Computed values

- Se (Pmma, #51): r²SCAN+rVV10 bulk modulus 37 GPa; vs experiment: Se (hexagonal, P3121): bulk modulus 9.1 GPa (298 K)
- Hf1 Ta1 V4 (R-3m, #166): PET-MAD-S 1.6 (machine-learned potential) bulk modulus 135 GPa
- C1 Zr1 (F-43m, #216), at the lattice parameters of SnC: GGA-PBEsol bulk modulus 157 GPa; vs experiment: unstrained C1 Zr1 (Fm-3m): bulk modulus 206 GPa (298 K)
- Ag3 Cu1 I4 (R-3m, #166): GFN1-xTB (tight binding) bulk modulus 62 GPa
- As1 Ga3 N1 P1 (P3m1, #156): PET-MAD-S 1.6 (machine-learned potential) bulk modulus 93 GPa
- Cd1 Se1 Sn2 Te2 (P3m1, #156), at the lattice parameters of Sn2GeSeTe2: GGA-PBEsol bulk modulus 54 GPa
- Al3 As2 P1 (Imm2, #44): PET-OMAD-S (machine-learned potential) bulk modulus 72 GPa
- Pb1 Ru4 Si3 (R3, #146): PET-OMAD-S (machine-learned potential) bulk modulus 180 GPa